r2SCAN+SOC predicts that a V_{Sb}^{0} center (site 1 of 4) in InGa4AlSb6 (space group No. 8) (36-atom cell, from the pure elements) (remark: doubtful: it includes the strain energy of another functional's geometry) has a defect formation energy of 2.70 eV.
rVV10 predicts that a V_{Ti}^{0} center in TiMnTe4 (space group No. 164) (24-atom cell, from the pure elements) has a defect formation energy of 3.00 eV.
TM gives a V_{Mo}^{0} center (next to 4 S and 2 Te) in ordered MoS0.75Se0.5Te0.75 (space group No. 6) (24-atom cell, from the pure elements) (remark: doubtful: it includes the strain energy of another functional's geometry) a defect formation energy of 4.96 eV.
DFT (r2SCAN) predicts that a V_{Mo}^{0} center (8-fold site) in Ta2WMo2 (space group No. 42) (35-atom cell, from the pure elements) has a defect formation energy of 4.12 eV.
hybrid DFT (HSE06) predicts that a V_{Ir}^{0} center in HfIr4Al3 (space group No. 123) (32-atom cell, from the pure elements) (remark: doubtful: it includes the strain energy of another functional's geometry) has a defect formation energy of 2.34 eV.
DFT (PBEsol) gives a V_{Fe}^{0} center (4-fold site) in Fe5Al3B2 (space group No. 127) (40-atom cell, from the pure elements) a defect formation energy of 1.86 eV.
DFT (r2SCAN) gives a neutral V-on-Zr antisite in HfZrV4 (space group F-43m) (24-atom cell, from the pure elements) a defect formation energy of 0.18 eV.
hybrid DFT (HSE06) predicts that a Vac_{Pt}^{0} center (next to 2 Pd, 8 Pt and 2 V) in VPt6Pd (space group No. 123) (32-atom cell, from the pure elements) (remark: doubtful: it includes the strain energy of another functional's geometry) has a defect formation energy of 1.51 eV.
DFT-LDA gives a neutral Se vacancy (site 1 of 4) in MoVS2Se2 (space group Pm) (24-atom cell, from the pure elements) (remark: doubtful: it includes the strain energy of another functional's geometry) a defect formation energy of 1.81 eV.
DFT (PBEsol) predicts that a neutral Al vacancy (site 1 of 2) in Ti2TaRu6Al3 (space group P-3m1) (36-atom cell, from the pure elements) has a defect formation energy of 5.32 eV.
MACE-MPA-0 (machine-learned potential) gives a Sb_{Ni}^{0} center in CaNiSb2 (space group No. 129) (32-atom cell, from the pure elements) a defect formation energy of 1.66 eV.
PBEsol+D3 gives a V_{N}^{0} center (site 5 of 5) in ordered In0.8Al0.2N (space group No. 8) (30-atom cell, from the pure elements) (remark: doubtful: it includes the strain energy of another functional's geometry) a defect formation energy of 2.68 eV.